DFT results

| Compound | Symmetry | Theory | Result |
|---|---|---|---|
| tetragonal Ce1 Ni1 Si1 | I4$_1$md | r²SCAN | unscreened plasma frequency 1.96 eV; rms band velocity at the Fermi level 1.51 ×10⁵ m/s; ρλ 23.1 ×10⁻¹⁶ Ω m²; minimum plasma frequency 1.37 eV; maximum plasma frequency 2.19 eV; resistivity–mean free path product along the best axis 18.5 ×10⁻¹⁶ Ω m² |
| B2 LuHg | - | r²SCAN | imaginary part of the dielectric constant due to interband transitions at 0.5 eV 19; imaginary part of the dielectric constant due to interband transitions at 0.75 eV 13; imaginary part of the dielectric constant due to interband transitions at 1 eV 11; imaginary part of the dielectric constant due to interband transitions at 1.25 eV 13; imaginary part of the dielectric constant due to interband transitions at 1.5 eV 14; imaginary part of the dielectric constant due to interband transitions at 2 eV 18 |
| trigonal Pb1 S6 Ta1 U1 | P$\bar{3}$1c | r2SCAN+rVV10 | average volume per atom 25.2 Å³/atom |
| tetragonal Ag5 Pt1 | P4/mmm | r²SCAN | average volume per atom 16.9 Å³/atom |
| Ba7Sc7F34 | C2/m | r²SCAN | formation energy -4.21 eV per atom |
| Ti2Pd2GaBi | I-42d | r2SCAN shifted to the HSE06 gap with spin–orbit coupling | refractive index at 589 nm (E ⊥ c) 4.72; n (E ∥ c, λ = 589 nm) 4.46 |
| monoclinic Br6 Na1 Rb2 Y1 | P2$_1$/c | r2SCAN+rVV10 shifted to the HSE06 gap | static index of refraction (electronic only) 1.73; optical permittivity ε$_{opt}$ 3.01; refractive index at 589 nm 1.77; birefringence Δn at long wavelengths 0.005; birefringence value (Δn) at λ = 589 nm 0.005; ν$_d$ 33 |
| ZnSbO2Cl | P21/m | r2SCAN+rVV10 | average net Bader charge per Zn atom 1.32 e; average net Bader charge per Sb atom 1.95 e; average net Bader charge per O atom -1.29 e; average net Bader charge per Cl atom -0.68 e |